Computed values

Crystal & Space group & System & Theory & Remark & Surface energy [J m⁻²] \\
\hline
CdSiCTe & R3m & (11-20) surface, 3.9 Å film & LDA & doubtful: it includes the strain energy of another functional's geometry & 0.50 \\
SrCu$_{2}$As$_{2}$ & #139 & (1 0 0) surface, 6.2 Å slab & PBEsol & - & 0.93 \\
TaAl12 & Im-3 & (001) surface, 11.5 Å film & r2SCAN & doubtful: it includes the strain energy of another functional's geometry & 1.12 \\
2H-calcium digermanide & - & (10-10) surface, 3.5 Å slab & PBEsol & - & 0.88 \\
Mn$_{3}$Ir & #194 & (0001) surface, 8.1 Å slab & MACE-MPA-0 (machine-learned potential) & - & 2.31 \\
rock-salt calcium monoselenide & - & (1 1 0) surface, 12.5 Å slab & r2SCAN & - & 0.90 \\
Li5NCl2 & R-3m & (11-20) surface, 3.6 Å film & r2SCAN & - & 0.40 \\
Ga3NO3 & P63/m & (0001) surface, 4.7 Å film & SevenNet-0 (machine-learned potential) & - & 1.08 \\